Computed values

MgHgCdS3 in P3m1, on the lattice of MgHgZnS3 by DFT-PBEsol -> m_e* 0.12 m_0
calcium nitride (CaN6) in Fddd by DFT-PBEsol -> m_e* 0.80 m_0